Calculated properties

Calculations on Co1 Pd1 (space group C2/m) with PBE yield a magnetic moment of 1.10 μ_B/atom. Measurements on Co1 Pd1 (phase not stated) find a saturation moment per atom of 1.16 μB.

Calculations on Cr5 La1 Mg1 (space group Pnma) with PBE yield a magnetic moment of 0.32 μ_B/atom.

Calculations on Ba1 Mn1 O6 Sr1 W1 (space group F-43m) with PBEsol+U yield a magnetic moment of 0.50 μ_B/atom.

Calculations on N1 V1 (space group Fm-3m) (in the NbN lattice) with PBEsol (remark: doubtful) yield a magnetic moment of 0.18 μ_B/atom.

Calculations on Ca2 Mg1 Mn3 (space group Ama2) with PBE yield a magnetic moment of 0.00 μ_B/atom.

Calculations on ZrVS4 (space group P-6m2) (-1% biaxial strain in the (0001) plane) with PBE+D3(BJ) yield a magnetic moment of 0.13 μ_B/atom.

Calculations on Fe2 Ni1 (space group Fm-3m) with r2SCAN yield a magnetic moment of 2.29 μ_B/atom.

With PBE+U, we obtain for Mn2 O8 Ti2 Zn1 (space group Cmce) a magnetic moment of 0.61 μ_B/atom.

With r2SCAN, we obtain for Na4Co2O5 (space group P21/c) a magnetic moment of 0.00 μ_B/atom.

With PBE+U, we obtain for YV2O6 (space group C2) a magnetic moment of 0.11 μ_B/atom.

Calculations on CaFe2PbO6 (space group P4/mmm) with PBE yield a magnetic moment of 0.73 μ_B/atom.

Calculations on Br2 Mn1 P2 W1 (space group P-6m2) (in the WMoP2Br2 lattice) with PBE yield a magnetic moment of 0.76 μ_B/atom.

Calculations on Ba4 Cr3 Mo1 O12 (space group I4/mmm) with r2SCAN yield a magnetic moment of 0.10 μ_B/atom.

Calculations on Mg2 Mn1 Se3 (space group C2/m) ((100) in-plane biaxial strain of +1%) with PBEsol yield a magnetic moment of 0.00 μ_B/atom.

Calculations on Mn1 O4 Ru1 (space group Cmmm) with PBE (remark: doubtful) yield a magnetic moment of 0.26 μ_B/atom.

With AM05, we obtain for C1 Cr1 N1 Ru1 (space group R3m) (in the CrMoCN lattice) a magnetic moment of 0.34 μ_B/atom.

Calculations on CoTa2O6 (space group P42/mnm) with PBE+U yield a magnetic moment of 0.33 μ_B/atom.

With r2SCAN, we obtain for Co1 Pd3 (space group P63/mmc) (P = 4 GPa) a magnetic moment of 0.79 μ_B/atom. Experiment gives Co1 Pd3 (phase not stated) at ambient pressure a saturation moment per atom of 0.85 μB (extrapolated to 0 K and infinite field, magnetic induction).

Calculations on Co1 Ir1 (space group R-3m) (uniaxial strain ∥ [11-20]: +1.6%) with r2SCAN+rVV10 (remark: not the ground state) yield a magnetic moment of 1.34 μ_B/atom.

Calculations on Sb1 Se4 V1 (space group P63/mmc) ((0001) in-plane biaxial strain of -3.6%) with LDA yield a magnetic moment of 0.10 μ_B/atom.

With r2SCAN, we obtain for Al2 Co3 Ni3 (space group P-6m2) (in the Ir3Co3Al2 lattice) a magnetic moment of 0.67 μ_B/atom.

Calculations on rhombohedral BiFeO3 (space group R3c) ((0001) in-plane biaxial strain of +1.5%) with HSE06 yield a magnetic moment of 0.00 μ_B/atom. In experiments on BiFeO3 (perovskite), the saturation moment per atom is 0.01 μB (in a saturating field, 5 K, weak ferromagnetism of canted antiferromagnet, epitaxial film, SQUID magnetometry).

With r2SCAN, we obtain for rutile MnO2 (under biaxial strain of -1.5% in the (001) plane, other dimensions fixed) a magnetic moment of 0.00 μ_B/atom.

Calculations on L12 Pd3Fe (space group Pm-3m) (-1.2% biaxial strain in the (001) plane) with PBE yield a magnetic moment of 1.07 μ_B/atom. As measured, unstrained Pd3Fe (Cu3Au type, Pm-3m) has a saturation moment per atom of 1.09 μB (0 K, ordered state).

Calculations on Mn1 Re1 Sb2 Yb1 (space group P3m1) (uniaxial strain ∥ [0001]: -1.5%) with PBE (remark: 4f moments left out) yield a magnetic moment of 0.50 μ_B/atom.

With PBE+U, we obtain for F2 O9 Pb2 V4 (space group C2/m) a magnetic moment of 0.00 μ_B/atom.

With LAK, we obtain for Fe1 O3 Tl1 (space group R-3c) (AFM, alternating (0001) planes) a magnetic moment of 0.00 μ_B/atom.

With r2SCAN, we obtain for NaLi2V6O12 (space group P-3) a magnetic moment of 0.43 μ_B/atom.

With LDA, we obtain for ordered NiCl1.5Br0.5 (space group C2/m) ((001) in-plane biaxial strain of +3%) a magnetic moment of 0.67 μ_B/atom.

Calculations on C2 In2 Mn3 Ru3 (space group Pmmm) with PBEsol (remark: not the ground state) yield a magnetic moment of 0.74 μ_B/atom.

With revPBE, we obtain for Co2 Fe3 (space group I4/mmm) (under biaxial strain of +2.25% in the (001) plane, other dimensions fixed) a magnetic moment of 2.31 μ_B/atom.

With PBEsol, we obtain for CdMnSSe (space group R3m) (remark: not the ground state) a magnetic moment of 1.25 μ_B/atom.